crystal, symmetry, case, method, remark, result
orthorhombic YRu2RhB2, No. 65, -, DFT (PBEsol), without LO-TO splitting, top optical phonon 631 cm⁻¹
tetragonal CaZn, No. 123, keeping the EuZn lattice, DFT-LDA, -, calculated band gap 0.00 eV
MgLaCuP2, P3m1, -, DFT-LDA, without LO-TO splitting, top optical phonon 386 cm⁻¹
rhombohedral AgCuF6, No. 148, +2.4% equibiaxial strain in (11-20), r2SCAN+D4, -, net moment 0.00 μB per atom